crystal & case & functional & remark & Mo 4d AO contribution to the excess-electron MO (rearranged anion) [%] & C 2p AO contribution to the excess-electron MO (rearranged anion) [%] & O 2p AO contribution to the excess-electron MO (rearranged anion) [%] & root-mean-square (RMS) radius of the attached electron's orbital in the structurally rearranged anion [Å] \\
\hline
gaseous MoCp2(OH)2 & name: bis(cyclopentadienyl)dihydroxomolybdenum & ωB97M-V//ωB97X-D3(BJ) & a ground state's spin is unsure & 64 & 18 & 15 & 1.8 \\